Simulation summary

1. Y2Pt9Ag (P4/mmm), neutral Y-on-Pt antisite (site 4 of 4), 24-atom cell, from the pure elements: hybrid DFT (HSE06) (remark: doubtful: it includes the strain energy of another functional's geometry) energy of formation -2.11 eV
2. Ta4Cr2C3 (P3m1), W substituting for Ta (site 4 of 4), 1 in 16: DFT (r2SCAN) substitution energy 0.78 eV
3. rock-salt niobium(IV) carbide, substitutional S impurity at the C site, 1 in 27: r2SCAN+D3(BJ)-ATM (remark: doubtful) substitution energy 0.46 eV
4. La2Sn2O7 (lanthanum stannate) (Fd-3m), substitutional Br impurity at the O site (next to 4 La), 1 in 28: hybrid DFT (HSE06) (remark: doubtful: it includes the strain energy of another functional's geometry) substitution energy 9.12 eV
5. Zr6VSb2 (P31m): MS1 density of electronic states g(E) within roughly 0.4 eV on either side of the Fermi level 0.856 states/eV per atom
6. Li2WF6 (P-31m), neutral Li vacancy, 27-atom cell: DFT (r2SCAN) (remark: doubtful: the average over energy may be far from the value at the Fermi level itself, and can even change the other way) density of electronic states g(E) within roughly 0.4 eV on either side of the Fermi level 0.890 states/eV per atom
7. Ti3Nb3Co7 intermetallic (R3m), neutral Co-on-Ti antisite defect (site 2 of 3), 52-atom cell: DFT-PBEsol density of electronic states g(E) within roughly 0.4 eV on either side of the Fermi level 1.220 states/eV per atom, spin polarisation in the vicinity of the Fermi level -7.70 %, total spin magnetic moment of the cell 6.346 μB, maximum site-projected spin moment 0.757 μB
8. YZr5Zn6 intermetallic (Immm), (001)-oriented surface, 7.1 Å film: DFT-PBEsol surface energy 1.84 J/m²
9. (100) KCuFCl2 surface (I4/mcm), 3.5 Å film: DFT-PBEsol WF 6.13 eV
10. Ba2MgAl3Ge4 (barium magnesium aluminum germanide) (C222), substitutional Pb impurity at the Al site (5-fold site), 1 in 9: hybrid DFT (HSE06) substitution energy 0.93 eV
11. Na4LiI5 (sodium lithium iodide) (Immm), (100)-oriented surface, 6.7 Å film: DFT-PBEsol surface energy 0.24 J/m²
12. PtPdCu6 (P4/mmm), neutral Pt vacancy, 32-atom cell: DFT (r2SCAN) density of electronic states g(E) within roughly 0.4 eV on either side of the Fermi level 0.353 states/eV per atom